{"compound": "Bi8SiF6", "space_group": "P1", "method": "DFT (r2SCAN)", "G [GPa]": 5, "tensile modulus [GPa]": 14}
{"compound": "ordered SnTe0.2S0.8", "space_group": "Cmc21", "method": "DFT (r2SCAN)", "G [GPa]": 14, "tensile modulus [GPa]": 35}
{"compound": "cadmium gallium fluoride Cd2GaF7", "space_group": "P21/c", "method": "DFT (r2SCAN)", "G [GPa]": 22, "tensile modulus [GPa]": 59}
{"compound": "Sc4Si3Se", "space_group": "Cmcm", "method": "DFT (r2SCAN)", "G [GPa]": 68, "tensile modulus [GPa]": 165}
{"compound": "Ag4ZnAl3", "space_group": "P-6m2", "method": "DFT (r2SCAN)", "G [GPa]": 35, "tensile modulus [GPa]": 95}
{"compound": "GaBe4O4N", "space_group": "Imm2", "method": "DFT (r2SCAN)", "G [GPa]": 133, "tensile modulus [GPa]": 329}
{"compound": "magnesium cadmium arsenide MgCd2As2", "space_group": "I41/acd", "method": "r2SCAN+rVV10", "G [GPa]": 23, "tensile modulus [GPa]": 60}
{"compound": "intermetallic LiAl4", "space_group": "I4/m", "method": "DFT (r2SCAN)", "G [GPa]": 41, "tensile modulus [GPa]": 103}
{"compound": "chalcopyrite magnesium germanium diarsenide", "method": "DFT (r2SCAN)", "G [GPa]": 29, "tensile modulus [GPa]": 76}
{"compound": "intermetallic OsIr3Al4", "space_group": "P4/mmm", "method": "DFT (r2SCAN)", "G [GPa]": 148, "tensile modulus [GPa]": 371}
{"compound": "RuPt2", "space_group": "P63/mmc", "method": "DFT (r2SCAN)", "G [GPa]": 99, "tensile modulus [GPa]": 266}
{"compound": "AgCr(SeO3)2", "space_group": "R-3", "method": "DFT (r2SCAN)", "G [GPa]": 32, "tensile modulus [GPa]": 85}
{"compound": "Mg2AgB2", "space_group": "R-3m", "method": "DFT (r2SCAN)", "G [GPa]": 62, "tensile modulus [GPa]": 153}
{"compound": "As4S3", "space_group": "P213", "method": "r2SCAN+rVV10", "G [GPa]": 6, "tensile modulus [GPa]": 16}
{"compound": "zirconium niobium oxide ZrNb2O", "space_group": "P4/nmm", "method": "DFT (r2SCAN)", "G [GPa]": 49, "tensile modulus [GPa]": 136}
{"compound": "Ni11O12", "space_group": "P-3m1", "method": "r2SCAN+U", "G [GPa]": 98, "tensile modulus [GPa]": 253}
{"compound": "Hg2GeTe4", "space_group": "I-42m", "method": "r2SCAN+rVV10", "G [GPa]": 12, "tensile modulus [GPa]": 32}
{"compound": "cristobalite-type BPO4", "space_group": "I-4", "method": "DFT (r2SCAN)", "G [GPa]": 66, "tensile modulus [GPa]": 148}
{"compound": "copper palladium oxide CuPdO2", "space_group": "Pmmm", "method": "r2SCAN+U", "G [GPa]": 26, "tensile modulus [GPa]": 73}
{"compound": "intermetallic DyMnNi4", "space_group": "F-43m", "method": "DFT (r2SCAN)", "G [GPa]": 62, "tensile modulus [GPa]": 163}
{"compound": "nickelous oxide (NiO)", "space_group": "P-3m1", "method": "r2SCAN+U", "G [GPa]": 43, "tensile modulus [GPa]": 118, "experimental value": "NiO (Fm-3m): shear modulus 84 GPa (298 K, fully dense), Young's modulus 220 GPa (298 K, fully dense)"}
{"compound": "SnSbSe3", "space_group": "P21/m", "method": "r2SCAN+rVV10", "G [GPa]": 12, "tensile modulus [GPa]": 32}
{"compound": "gold silicide Au5Si3", "space_group": "Pnc2", "method": "DFT (PBEsol)", "G [GPa]": 22, "tensile modulus [GPa]": 61}
{"compound": "Hg2Mo2O7", "space_group": "P-1", "method": "DFT (r2SCAN)", "G [GPa]": 27, "tensile modulus [GPa]": 67}